First-principles data

r2SCAN+rVV10 gives atomic F adsorbed on a free monolayer of WSe2 (coverage 0.66 per nm²) a shortest bond from adsorbate F to surface Se of 2.01 Å.